DFT results

second intermediate in the aqueous cleavage of the Si-C bond of SiF3-CH2Si(OH)3 (a cluster model of SiC or SiCO) by F⁻, 3 further explicit waters, etchant at 1 mol/L, associative path; at this point: adduct; B3LYP-D4/C-PCM; distance between the central Si and the leaving C: 1.934 Å; Si-O bond length (entering group): 1.978 Å; angle between the newly bound group and the leaving group at the reaction center: 89 °
the transition state of the gas-phase reaction Hf(CH3)2Cp2 + SiH(NH2)3 → HfH(CH3)2Cp + Si(NH2)3(cyclo[CHCHCHCHCH]), singlet path; second reactant: a molecular model of a hydride on nitride; surface modeled: silicon nitride; ωB97X-D3(BJ) (remark: another of the model's groups binds in the highest saddle, which may lie too low); r(Si–C) for the bond being formed: 2.20 Å; Mayer's bond order for the nascent silicon-carbon bond: 0.58